Calculated properties

Calculations on AlRh2Nb2Sb [I-42d] with PBEsol yield a bulk modulus of 174 GPa.
Calculations on Co3Si [Pm-3m] with HSE06 yield a bulk modulus of 175 GPa.
Calculations on TaIrGe [P-42m] with PET-MAD-S 1.6 (machine-learned potential) yield a bulk modulus of 175 GPa.
Calculations on AlZnCo2Rh2Ti2 [P-4m2] with r²SCAN yield a bulk modulus of 206 GPa.
Calculations on InAgZr [P-62m] with PBEsol yield a bulk modulus of 112 GPa.
Calculations on SrAuSeF [P4/nmm] with LDA yield a bulk modulus of 76 GPa.
With PET-OMat-S (machine-learned potential), we obtain for Co4Pd4Si3Ge [I4mm] a bulk modulus of 172 GPa.
With LDA, we obtain for KBa2O6I [Fm-3m] a bulk modulus of 97 GPa.
Calculations on Sc5Sb4S [I4/m] with r²SCAN yield a bulk modulus of 74 GPa.
With r²SCAN, we obtain for PbCu2Hf2SiAs2 [P-4m2] (lattice fixed to that of Hf2Cu2GeSiAs2) a bulk modulus of 168 GPa.
With PET-MAD-S 1.6 (machine-learned potential), we obtain for CuPd2Al [P4/mmm] a bulk modulus of 145 GPa.
Calculations on ZnAgPtPd [I4/mmm] with HSE06 yield a bulk modulus of 147 GPa.
Calculations on Ga3Sr3Si2SbO14 [P321] with SevenNet-0 (machine-learned potential) yield a bulk modulus of 98 GPa.
With MACE-MPA-0 (machine-learned potential), we obtain for La3Sn4Ge2 [C2/m] (on the lattice of La3Al4Ge2) a bulk modulus of 97 GPa.
Calculations on Mg4KPAs2 [P4/mmm] with r²SCAN yield a bulk modulus of 31 GPa.
With HSE06, we obtain for NiSrF6 [R-3] a bulk modulus of 16 GPa.
With rVV10, we obtain for CBrN [R3m] (lattice fixed to that of CIN) a bulk modulus of 4 GPa.
With r²SCAN+D3(BJ), we obtain for Sr2SeI2 [R-3m] (lattice fixed to that of Sr2TeI2) a bulk modulus of 8 GPa.
Calculations on NaAlGeSe4 [I-4] (on the lattice of AgAlGeSe4) with PET-OMAD-S (machine-learned potential) yield a bulk modulus of 37 GPa.
With PET-MAD-S 1.6 (machine-learned potential), we obtain for La3O4At [P4/mmm] a bulk modulus of 50 GPa.
With r²SCAN, we obtain for Hf4BN3 [Pm-3m] a bulk modulus of 258 GPa.
Calculations on GaAu5P [P4/mmm] with MACE-MPA-0 (machine-learned potential) yield a bulk modulus of 92 GPa.
Calculations on Al3Co3NbTa [P4mm] with MACE-MPA-0 (machine-learned potential) yield a bulk modulus of 169 GPa.
With PBEsol, we obtain for CrVTiN3 [P3m1] (remark: not the ground state) a bulk modulus of 297 GPa.